Ti3Hf2N4 in P-3m1, manganese on the titanium site (Mn_Ti) (3-fold site), 1 in 12 / r2SCAN+rVV10 / electronic DOS in a window of about ±0.4 eV centered on the Fermi energy 0.393 states/eV per atom / spin polarization P close to the Fermi level 0.33 % / maximum local spin moment 3.468 Bohr magnetons
Zn3GaAlN4 in Cc, neutral Ga vacancy, 36-atom cell, from the pure elements / DFT-HSE06 (remark: doubtful: it includes the strain energy of another functional's geometry) / ΔEf 6.8 eV
WTaGe2Si2 in P4/mmm / SevenNet-l3i5 (machine-learned potential) / E_form -0.1 eV per atom
CrTi in P6_3/mmc, iron on the chromium site (Fe_Cr), 1 in 18 / MACE-MPA-0 (machine-learned potential) / substitutional energy -0.5 eV
Ni2ZnSe4 in I4_1/amd, gallium on the zinc site (Ga_Zn), 1 in 4 / PBEsol+DMFT / maximum dynamically screened moment of a d shell in the paramagnetic state 0.283 Bohr magnetons / largest instantaneous d-shell magnetic moment 1.123 Bohr magnetons
BiLaNa2Te4 in P2/m / DFT-r2SCAN / lattice parameter a 7.915 Å / unit cell dimension b 4.568 Å / lattice parameter c 7.976 Å
HfNiSi2 in P4/nmm, (100) surface, 7.3 Å film / DFT-r2SCAN / electronic DOS in a window of about ±0.2 eV centered on the Fermi energy 0.520 states/eV per atom
Zn8Ni4Y in C2/m, neutral zinc antisite on the nickel site (Zn_Ni), 26-atom cell, from the pure elements / DFT-PBEsol / ΔEf 0.3 eV
Sc4O5 in I4/m, neutral missing oxygen atom (v_O) (5-fold site), 36-atom cell / DFT-HSE06 / electronic DOS in a window of about ±0.4 eV centered on the Fermi energy 0.258 states/eV per atom
Mg2LaPrPt2In6 in Pmm2 / MVS / magnetization M 0.2 μ_B/atom
Sr2SnSb2 in P4/mbm, (100) surface, 4.1 Å film / DFT-r2SCAN / work function Φ 3.8 eV
Cs2SnF6 in P-3m1 / r2SCANh / calculated electronic band gap 7.5 eV
V2Ta2C3 in P-1, niobium on the tantalum site (Nb_Ta), 1 in 10 / r2SCAN+SOC / electronic DOS in a window of about ±0.4 eV centered on the Fermi energy 0.472 states/eV per atom
PbCd5S6 in C2/m / DFT-HSE06 / calculated electronic band gap 1.2 eV
ThOHCl in R-3m, isolated sheet, 3 layers / rVV10 / conduction band minimum below the vacuum level 4.1 eV
LiNbO3-type zinc metagermanate, gallium on the zinc site (Ga_Zn), 1 in 8 / vdW-DF2 / substitutional energy -0.2 eV
triiron aluminide (100) in I4/mmm, 4.0 Å film / HISS (remark: doubtful: the run may have ended in a false, metastable or unconverged electronic or spin state) / electronic DOS in a window of about ±0.2 eV centered on the Fermi energy 0.153 states/eV per atom / spin polarization P close to the Fermi level 72.98 %
VInSe2 (11-20) in P-6m2, 4.9 Å film / DFT-r2SCAN / work function Φ 4.8 eV
Bi4Au3AgSr4 in P-43m / DFT-PBEsol / E_form -0.7 eV per atom
Ga4ZnBa2Ge3 in P-4m2, neutral zinc antisite on the germanium site (Zn_Ge) (4-fold site), 30-atom cell / MS-PBEl / electronic DOS in a window of about ±0.4 eV centered on the Fermi energy 0.308 states/eV per atom
Cu2PtSc4Mg (10-10) in R-3m, 4.0 Å film / HISS / calculated electronic band gap 0.0 eV
magnesium methanide in Fm-3m, lead on the magnesium site (Pb_Mg), 1 in 32 / DFT-r2SCAN (remark: doubtful) / total spin magnetic moment of the cell 0.222 Bohr magnetons / maximum local spin moment 0.037 Bohr magnetons
Sc3C in Immm / r2SCAN-L / electronic DOS in a window of about ±0.4 eV centered on the Fermi energy 1.069 states/eV per atom
Pd2Si in Fm-3m, (110) surface, 12.0 Å film / HISS / electronic DOS in a window of about ±0.2 eV centered on the Fermi energy 0.235 states/eV per atom
Ga4Mg6Ba in P-6m2, neutral missing magnesium atom (v_Mg) (12-fold site), 33-atom cell / DFT-r2SCAN / electronic DOS in a window of about ±0.4 eV centered on the Fermi energy 0.304 states/eV per atom
MoNiAl10 in R-3, Fe substituting for Ni, 1 in 4 / SOGGA / electronic DOS in a window of about ±0.4 eV centered on the Fermi energy 0.492 states/eV per atom
YScInAl in F-43m, (110) surface, 12.5 Å film / DFT-HSE06 / calculated electronic band gap 0.0 eV
orthorhombic ZnSiN2 in Pna21, In substituting for Si, 1 in 8 / r2SCAN+rVV10 / total spin magnetic moment of the cell 1 Bohr magnetons / maximum local spin moment 0.148 Bohr magnetons
MgSr3P in Pm-3m, neutral magnesium antisite on the strontium site (Mg_Sr), 40-atom cell, from the pure elements / DFT-PBEsol / ΔEf 1.1 eV
CaMnRuSi2 in I-4m2, (100) surface, 6.0 Å film / BEEF-vdW (remark: doubtful: it includes the strain energy of another functional's geometry) / specific surface energy 1.7 J m-2
BaCuBi in P-6m2 / DFT-r2SCAN / E_form -0.7 eV per atom
NbTeBr3 in P2/c, selenium on the tellurium site (Se_Te), 1 in 8 / HSE06+D3(BJ) / substitutional energy -0.4 eV